DFT results

We ran r2SCAN+rVV10//rev-vdW-DF2 on MoBr4 at Si-terminated MoSi2(112) (tetragonal polymorph) precovered by 6.5 CH3 per nm² (1.24 nm² of surface per periodic cell) (remark: the same calculation in rev-vdW-DF2 missed its lab check on clean surfaces; the surface itself rearranges; the layer rearranges into a higher form than its reference, and a lower one may exist; an adsorbed state may be short-lived; it may split as it lands; the layer has a lower arrangement that the search missed; may include a further rebuilding of the surface; it binds differently on the clean surface) and found that its coverage-induced change in adsorption energy from the clean surface (positive if weaker) is 2.89 eV.
When an F atom (bonded to Ga of the surface; F-surface Ga 1.78 Å) of reacted SF6 (split into F3S (on N), F (on N) and 2 × F (on Ga)) on bare, unpassivated (10-10) GaN (coverage = 1.01/nm2) is calculated with r2SCAN+rVV10 (remark: other products may be lower), the vertical distance above the highest heavy atom of the adsorbate-free surface is 1.8 Å.
When the gas-phase reaction Ru(dmpd)2 + C6H5OH → Ru(OC6H5)(dmpd) + Hdmpd (second reactant: a molecular model of a phenolic hydroxyl; surface modeled: an oxidised carbon mask, or a resist; Hdmpd: 2,4-dimethyl-1,3-pentadiene, dmpd: 2,4-dimethylpentadienyl) is calculated with transition-state theory with Eckart tunneling on PW6B95-D3(BJ)//ωB97X-D3(BJ) (remark: not checked against measurements; part of the path wasn't followed, so the barrier may be higher), the base-10 logarithm of the limiting high-pressure rate constant k_∞ in cm³ molecule⁻¹ s⁻¹ at 100 °C is -24.7, the base-10 logarithm of the limiting high-pressure rate constant k_∞ in cm³ molecule⁻¹ s⁻¹ at 200 °C is -22.9, the base-10 logarithm of the limiting high-pressure rate constant k_∞ in cm³ molecule⁻¹ s⁻¹ at 300 °C is -21.7 and the base-10 logarithm of the limiting high-pressure rate constant k_∞ in cm³ molecule⁻¹ s⁻¹ at 400 °C is -20.8.
When an O atom (bonded to 1 In and 3 Zn; 2.95 Å from the defect) at interstitial H (charge -1; as H on metal; nearest metals Zn at 1.6 Å, In at 2.0 Å, In at 2.7 Å, Zn at 2.7 Å and Zn at 2.8 Å) in indium zinc oxide (amorphous, 1 In per 1 Zn) is calculated with DFT-r2SCAN (remark: such values missed their lab check; a learned potential made the glass; usually not the lowest form at this charge; includes a lasting rearrangement of the glass), the ¹⁷O quadrupole coupling constant (C_Q) is -1.59 MHz and the electric field gradient asymmetry parameter is 0.66.
When the Si-Si cleavage reaction between F⁻(aq) and the Si(SiH3)(OH)2-SiH3 cluster model of silicon (associative pathway, 4 additional explicit waters, etchant concentration 1 mol/L) is calculated with ωB97M-V/SMD//B3LYP-D4 (remark: this method missed its lab check), the E_el(reactant complex) − E_el(separated reactants) is -53.8 kJ mol⁻¹, the ΔE‡_el (separated reactants → TS1, Si-F bond formation) is -30.8 kJ mol⁻¹, the electronic energy of adduct IM1 with respect to the separated reactants is -48.7 kJ mol⁻¹, the electronic energy of TS2 (Si–Si bond cleavage) relative to separated reactants is -33.9 kJ mol⁻¹, the E_elec rel. to isolated reactants (2nd intermediate, bond broken, new group on centre) is -43.7 kJ mol⁻¹ and the ΔE(TS3, H transfer) relative to isolated reactants is -34.2 kJ mol⁻¹.
We ran BEEF-vdW on rev-vdW-DF2 geometries on an ordered monolayer of the amine C4H11N (R-NH2 → RNH2*, R = butyl) on pristine (110) face of RuO2 (5.1 × 10¹⁴ molecules/cm², 2 per cell) (remark: not checked against measurements; r2SCAN+rVV10's magnetism here may be an artefact; without spin, though the layer may be magnetic) and found that its reaction energy per molecule relative to the uncoated surface and gas-phase molecules (negative = favorable) is -1.15 eV.
When a Ge atom occupying a Cd lattice site in cadmium telluride (CdTe) (M_tot = 1 μ_B at q = +1, M_tot = 0 μ_B at q = 0) is calculated with DFT-r2SCAN (remark: such barriers missed their lab check, and real ones can be far lower), the classical barrier for electron capture at charge state +1 (configuration-coordinate diagram) is 0.15 eV, the activation barrier for capture of an electron at charge +1, Marcus model is 0.17 eV, the classical hole trapping barrier from configuration-coordinate potential energy curves, defect charge 0 before capture is 0.10 eV and the activation barrier for capture of a hole at charge 0, Marcus model is 0.07 eV.
We ran DFT-r2SCAN on a Ga atom (bonded to 4 O; to 5 O without the defect; 2.37 Å from the defect) at an O vacancy with one H 3.9 Å away (charge +1; as H on metal; the missing O was bonded to 3 Ga; the metals nearest to the vacant site are Ga at 1.8 Å, Ga at 2.1 Å, Ga at 2.4 Å, Ga at 2.9 Å and Ga at 3.2 Å) in gallium zinc oxide (amorphous, 5 Ga per 1 Zn) (remark: not checked against measurements; a learned potential made the glass; without the cell's charged background, about 0.2 eV higher per unit of positive charge; with the core hole its sign may differ) and found that its initial-state contribution to the Ga 1s binding energy shift from the average over Ga atoms in the defect-free film is 0.76 eV and its Ga 1s binding energy shift without final-state effects, relative to the same atom in the absence of the defect is 0.50 eV.
We ran r2SCAN+rVV10 on Hf0.5Zr0.5O2:Al,P (3.12 and 3.12 cat%, respectively) in the monoclinic P21/c phase (zero pressure, one Hf15Zr15AlPO64 SQS) and found that its mean BEC of Al is 3.46 e, its mean BEC of Hf is 5.17 e, its mean BEC of Zr is 5.22 e, its mean BEC of P is 4.14 e and its mean BEC of O is -2.55 e.
When a Zn atom (bonded to 4 O; 3.20 Å from the defect) at an O vacancy (charge 0; the missing O was bonded to 4 Zn; nearest metals Zn at 1.7 Å, Zn at 1.7 Å, Zn at 1.8 Å, Zn at 2.4 Å and Zn at 3.2 Å) in amorphous In-Zn oxide (In:Zn = 1:5) is calculated with LAK on r2SCAN geometries (remark: such values missed their lab check; a learned potential made the glass), the electric quadrupole interaction constant C_Q(⁶⁷Zn) is 17.1 MHz.
When an O atom (bonded to 1 In, 1 Ga and 1 Zn at 1.85 to 2.10 Å) in amorphous InGaZnO4 generated with a cooling rate of 3 K/ps (pristine structure from quench run 6) is calculated with DFT-r2SCAN (remark: such values missed their lab check; a learned potential made the glass), the ¹⁷O quadrupole coupling constant (C_Q) is 5.12 MHz and the electric field gradient asymmetry parameter is 0.33.
When Mg replacing Ga near the interface of an amorphous HfO2 layer on amorphous InGa3Zn2O8 (layer: amorphous InGa3Zn2O8, distance from interface 2: 0.5 Å, bonded atoms: 4 O) is calculated with DFT-HSE06 (remark: one site in one model; a metastable level; this method missed its lab check), the E(0/-1) − E_V, with E_V of amorphous InGa3Zn2O8 is 1.00 eV, the E_CBM(a-InGa3Zn2O8) − ε(0/-1) is 1.86 eV, the E(0/-1) − E_V, with E_V of amorphous HfO2 is 0.92 eV and the E_CBM(a-HfO2) − ε(0/-1) is 4.63 eV.